HSE06 on r2SCAN geometries gives an In atom (neighbours O at 2.08, 2.11, 2.12, 2.12 and 2.15 Å; nearest metal Zn at 3.05 Å; 4.89 Å from the defect) at an O vacancy holding one H (charge 0; as H on metal; the missing O was bonded to 1 In, 1 Ga and 1 Zn; nearest metals Ga at 1.7 Å, Zn at 2.2 Å, In at 2.6 Å, Zn at 3.1 Å and Zn at 3.5 Å) in low-density amorphous structure of InGaZnO4 at 5.53 grams per cubic centimetre (remark: a learned potential made the glass; this form is never the stable one in HSE06) a net s spin on the atom (in its PAW sphere) of 0.002 electrons, a net p spin on the atom (in its PAW sphere) of 0.000 electrons and a net d spin on the atom (in its PAW sphere) of 0.001 electrons.